an O vacancy with added N near the interface of SiO2 on Si0.5Ge0.5(001) strained to Si, 0.3 Å into the Si0.5Ge0.5 from interface 1 by HISS (remark: one site in one model; the same calculation in HSE06 missed its lab check) => transition level above valence band of Si0.5Ge0.5 (0/-1) 0.01 eV
H_i near the HfO2/SiO2/Si0.5Ge0.5(001) interface (Si0.5Ge0.5 strained to Si), 6.7 Å into the Si0.5Ge0.5 from interface 1, the upper (001) face of Si0.5Ge0.5 against SiO2, bonded to 1 Ge + 1 Si at charge +1, bonded to 1 Si at charge -1 by HISS (remark: one site in one model; a metastable level in HSE06; includes a wider rearrangement of the stack; its depth differs with its charge; the same calculation in HSE06 missed its lab check) => transition level above valence band of Si0.5Ge0.5 (+1/0) 0.76 eV
H_i near the pseudomorphic Si0.5Ge0.5/Si(001) interface, 4.1 Å into the Si from interface 1, bonded to 2 Si at charge +1, bonded to 1 Si at charge -1 by HSE06 hybrid DFT (remark: one site in one model; a metastable level; this method missed its lab check) => transition level above valence band of Si0.5Ge0.5 (+1/0) 0.41 eV, transition level below conduction band of Si0.5Ge0.5 (+1/0) 0.33 eV, transition level above valence band of Si (+1/0) 0.92 eV, transition level below conduction band of Si (+1/0) 0.20 eV, transition level above valence band of Si0.5Ge0.5 (0/-1) 0.13 eV, transition level below conduction band of Si0.5Ge0.5 (0/-1) 0.61 eV